Calculated properties

At the r²SCAN+rVV10 level, K2Sn2S5 (C2/c) shows an energy of formation of -0.93 eV per atom.
According to r2SCAN, ordered Sr4.5Ca4.5Ni (R3m) has an energy of formation of 0.01 eV per atom.